First-principles data

With r²SCAN-D4//PBE0-D3(BJ), we obtain for the gas-phase reaction cyclo[C(CH3)CH2CH2CH2CH2CH] → cyclo[C(CH3)CHCH2CH2CH2CH] + H (remark: not checked against measurements) a ΔH_298K of reaction of 328.7 kJ mol⁻¹.
Calculations on the band of the Si-H stretch of SiH bonded to three Si (5 modes per cell) at the reacting site before the step Si-H* + MoCl5 → Si-MoCl4* + HCl on Si(100)-(2×1) with the dangling bond of each dimer atom saturated by H (1.2 nm² supercell) with GGA-PBEsol (remark: not checked against measurements) yield an out-of-plane IR intensity per cell of 68 km/mol.
Calculations on an O atom (bonded to 3 In and 1 Zn; 3.48 Å from the defect) at interstitial H (charge +1; as a hydroxyl; nearest metals Zn at 2.5 Å, In at 2.7 Å, Ga at 2.8 Å, Ga at 3.0 Å and In at 3.1 Å) in amorphous In-Ga-Zn-O (In:Ga:Zn = 3:1:2) with r2SCAN meta-GGA (remark: not checked against measurements; a learned potential made the glass; the structure isn't a minimum in HSE06; without the cell's charged background, about 0.2 eV higher per unit of positive charge; with the core hole its sign may differ) yield an O 1s binding energy shift in the initial-state approximation, relative to the O mean in the pristine film of 0.23 eV and an initial-state O 1s core-level shift (CLS) from the same atom's binding energy in the pristine structure of 0.12 eV.
Calculations on Sn on Zn's site next to interstitial H in wurtzite ZnO [P63mc] (charge +1, Cs symmetry, local vibrational mode: the 3rd highest of 4, a bend or wag of H across its bond to O) with HSE06 at r²SCAN's lattice yield a harmonic wavenumber of 845 cm^-1.
With r2SCAN meta-GGA, we obtain for a Zn atom (bonded to 4 O at 1.96 to 2.10 Å) in low-density amorphous structure of InGaZnO4 at 5.53 grams per cubic centimetre (defect-free, melt-quenched sample 2) (remark: such values missed their lab check; a learned potential made the glass) a QCC C_Q for Zn-67 of -21.1 MHz and a ηQ of 0.88.
With PBEsol on r²SCAN+rVV10 geometries, we obtain for TiO2 anatase (film with +1% equibiaxial strain in the (112) plane, C2/c symmetry, undistorted anatase axes ordered a ≤ b) (remark: this method missed its lab check) an ion-clamped dielectric constant in the a direction of 6.88, an ε∞ (E ∥ b) of 6.88 and a high-frequency dielectric constant along c of 6.31.
Calculations on Si–N bond rupture upon H3PO4 attack on the silicon nitride model compound Si(OH)3-NHSiF3 in aqueous media (microsolvated by 3 extra waters, 1 mol/L etchant, associative route) with PBE0-D3(BJ)/SMD//B3LYP-D4 (remark: this method missed its lab check) yield a free energy of the pre-reaction complex with respect to the isolated reactants at 25 °C of 11.9 kJ mol⁻¹, a Gibbs free energy of the first transition state (Si-O bond formation) relative to the separated reactants at 25 °C of 40.7 kJ mol⁻¹, a free-energy difference at 25 °C (first intermediate, an adduct, minus separated reactants) of 31.1 kJ mol⁻¹, a Gibbs free energy change from the isolated reactants to the second transition state (hydrogen transfer) at 25 °C of 46.1 kJ mol⁻¹, a relative Gibbs energy of the adduct INT2 (25 °C, separated reactants as zero) of 35.1 kJ mol⁻¹ and a G_rel of the 3rd TS (H transfer, T = 25 °C, zero at separated reactants) of 61.7 kJ mol⁻¹.
With r2SCAN meta-GGA, we obtain for an In atom (bonded to 5 O at 2.08 to 2.37 Å) in amorphous In-Ga-Zn-O (In:Ga:Zn = 5:1:3) (defect-free, melt-quenched sample 4) (remark: such values missed their lab check, which had only other elements; a learned potential made the glass) a ¹¹⁵In quadrupole coupling C_Q (eQV_zz/h) of 158 MHz and a ηQ of 0.46.